Computed values

Formula & Symmetry & Theory & Optical absorption per unit volume of a small spherical particle in water between 400 and 700 nm [μm²/μm³] & Optical absorption per unit volume of a small spherical particle in water between 700 and 1350 nm [μm²/μm³] \\
\hline
Y5Sn3 & P63/mcm & DFT (r2SCAN) & 17 & 4.5 \\
ScZr$_{2}$Ni$_{9}$ & P4/mmm, #123 & DFT (r2SCAN) & 8.2 & 1.5 \\
HfPd$_{2}$Zn & Pmmn, #59 & DFT (r2SCAN) & 15 & 6.5 \\
YBiTe & P4/nmm, #129 & r2SCAN+rVV10 & 16 & 7.9 \\
LaMg10Pd2 & Fmmm & DFT (r2SCAN) & 20 & 3.8 \\
Y5AlTe4 & I4/m & r2SCAN+rVV10 & 19 & 11 \\
Zr$_{4}$Zn$_{3}$ & I4/mmm, #139 & DFT (r2SCAN) & 14 & 4.8 \\
YZr$_{2}$Zn & P4mm, #99 & DFT (r2SCAN) & 17 & 4.9 \\
Y$_{3}$Ag$_{4}$Al$_{2}$ & C2/m, #12 & DFT (r2SCAN) & 31 & 5.2 \\
SrPt$_{2}$InGe & P2$_{1}$/m, #11 & DFT (r2SCAN) & 26 & 5.8 \\
BaCaAl & I4mm & DFT (r2SCAN) & 32 & 6.5 \\
La$_{8}$CO$_{4}$N$_{3}$ & R-3m, #166 & DFT (r2SCAN) & 13 & 30 \\
Ca$_{2}$NiPt$_{3}$As$_{4}$ & P-4m2, #115 & DFT (r2SCAN) & 24 & 5.9 \\
BaCa$_{2}$Au$_{4}$ & Immm, #71 & DFT (r2SCAN) & 29 & 8.9 \\
Mn$_{4}$CoRu$_{3}$ & P4/mmm, #123 & DFT (r2SCAN) & 10 & 4.6 \\
CaNi$_{12}$P$_{6}$ & R-3m, #166 & DFT (r2SCAN) & 18 & 6.1 \\